Simulation summary

crystal	system	method	remark	result
gaseous Zn(NHMe)2	name: bis(methylamido)zinc	ωB97X-D3(BJ)	-	Hirshfeld partial charge on zinc 0.53 e; Hirshfeld charge on each methylamido ligand -0.26 e
gaseous ZnEt2(SMe2)⁻	doublet, in loosely held pieces, anion of: (dimethyl sulfide)diethylzinc	ωB97X-D3(BJ)	more diffuse functions might bind the anion more; the ion is at best metastable	Hirshfeld partial charge on zinc 0.02 e; unpaired spin population on zinc from Hirshfeld analysis 0.61
gaseous ZnCpCl	name: chloro(cyclopentadienyl)zinc	ωB97X-D3(BJ)	-	Hirshfeld partial charge on zinc 0.52 e; Cp ligand charge (Hirshfeld) -0.19 e; Hirshfeld partial charge on chlorine -0.33 e
gaseous ZnH(CF3)⁻	doublet, anion of: hydrido(trifluoromethyl)zinc	ωB97X-D3(BJ)	-	Hirshfeld partial charge on zinc -0.17 e; Hirshfeld partial charge on hydrogen -0.26 e; Hirshfeld partial charge of the trifluoromethyl (CF₃) ligand -0.57 e; unpaired spin population on zinc from Hirshfeld analysis 0.80; unpaired spin population on hydrogen from Hirshfeld analysis 0.09; net spin population on the trifluoromethyl moiety from Hirshfeld partitioning 0.11
gaseous Zn(NCO)⁻	singlet, anion of: (isocyanato)zinc	ωB97X-D3(BJ)	-	Hirshfeld partial charge on zinc -0.28 e; Hirshfeld charge on the isocyanato ligand -0.72 e
gaseous Zn(CF3)⁺	singlet, cation of: (trifluoromethyl)zinc	ωB97X-D3(BJ)	-	Hirshfeld partial charge on zinc 0.87 e; Hirshfeld partial charge of the trifluoromethyl (CF₃) ligand 0.13 e
gaseous ZnFCl⁺	doublet, cation of: chlorofluorozinc	ωB97X-D3(BJ)	-	Hirshfeld partial charge on zinc 0.86 e; Hirshfeld partial charge on fluorine -0.28 e; Hirshfeld partial charge on chlorine 0.42 e; unpaired spin population on zinc from Hirshfeld analysis 0.03; unpaired spin population on fluorine from Hirshfeld analysis 0.01; unpaired spin population on chlorine from Hirshfeld analysis 0.96
gaseous ZnEt2(py)	name: diethyl(pyridine)zinc	ωB97X-D3(BJ)	-	Hirshfeld partial charge on zinc 0.41 e; stockholder (Hirshfeld) charge on each ethyl ligand -0.30 e; Hirshfeld charge on the pyridine ligand 0.18 e
gaseous Zn(CH2Ph)Cl⁻	doublet, anion of: (benzyl)chlorozinc	ωB97X-D3(BJ)	-	Hirshfeld partial charge on zinc 0.03 e; Hirshfeld charge on the benzyl ligand -0.52 e; Hirshfeld partial charge on chlorine -0.51 e; unpaired spin population on zinc from Hirshfeld analysis 0.76; Hirshfeld spin population on the benzyl ligand 0.17; unpaired spin population on chlorine from Hirshfeld analysis 0.07
gaseous ZnEtF⁻	doublet, anion of: ethylfluorozinc	ωB97X-D3(BJ)	the ion is at best metastable	Hirshfeld partial charge on zinc -0.06 e; Hirshfeld fragment charge of C2H5 -0.44 e; Hirshfeld partial charge on fluorine -0.50 e; unpaired spin population on zinc from Hirshfeld analysis 0.77; Hirshfeld spin population of the C2H5 ligand 0.19; unpaired spin population on fluorine from Hirshfeld analysis 0.04
gaseous Zn(Me-amd)	name: (N,N'-dimethylacetamidinato)zinc	ωB97X-D3(BJ)	-	Hirshfeld partial charge on zinc 0.24 e; Hirshfeld charge on the N,N'-dimethylacetamidinato ligand -0.24 e; unpaired spin population on zinc from Hirshfeld analysis 0.85; Hirshfeld spin population on the N,N'-dimethylacetamidinato ligand 0.15
gaseous ZnH(OEt)⁻	doublet, anion of: ethoxohydridozinc	ωB97X-D3(BJ)	the ion is at best metastable	Hirshfeld partial charge on zinc -0.12 e; net Hirshfeld charge on the single-atom hydrogen ligand of the central zinc -0.26 e; q$_{Hirshfeld}$(OEt) -0.62 e; unpaired spin population on zinc from Hirshfeld analysis 0.74; integrated spin density on the monoatomic H ligand of the central Zn (Hirshfeld partitioning) 0.10; Hirshfeld spin population of the ethoxide ligand 0.15
gaseous ZnMeF⁻	doublet, anion of: fluoro(methyl)zinc	ωB97X-D3(BJ)	the ion is at best metastable	Hirshfeld partial charge on zinc -0.06 e; q$_{Hirshfeld}$(CH₃) -0.43 e; Hirshfeld partial charge on fluorine -0.51 e; unpaired spin population on zinc from Hirshfeld analysis 0.77; net Hirshfeld spin population (α − β) on Me 0.19; unpaired spin population on fluorine from Hirshfeld analysis 0.04
gaseous ZnEt(OSiMe3)⁻	doublet, anion of: ethyl(trimethylsiloxo)zinc	ωB97X-D3(BJ)	the ion is at best metastable	Hirshfeld partial charge on zinc 0.06 e; Hirshfeld fragment charge of C2H5 -0.41 e; Hirshfeld charge on the trimethylsiloxo ligand -0.65 e; unpaired spin population on zinc from Hirshfeld analysis 0.72; Hirshfeld spin population of the C2H5 ligand 0.16; Hirshfeld spin population on the trimethylsiloxo ligand 0.12
gaseous ZnCl(OSiH3)⁺	doublet, cation of: chloro(siloxo)zinc	ωB97X-D3(BJ)	-	Hirshfeld partial charge on zinc 0.75 e; Hirshfeld partial charge on chlorine -0.17 e; Hirshfeld charge on the siloxo ligand 0.43 e; unpaired spin population on zinc from Hirshfeld analysis 0.02; unpaired spin population on chlorine from Hirshfeld analysis 0.00; Hirshfeld spin population on the siloxo ligand 0.98
gaseous Zn(SiCl3)Cl	name: chloro(trichlorosilyl)zinc	ωB97X-D3(BJ)	-	Hirshfeld partial charge on zinc 0.45 e; Hirshfeld charge on the trichlorosilyl ligand -0.15 e; net Hirshfeld charge on the single-atom chlorine ligand of the central zinc -0.30 e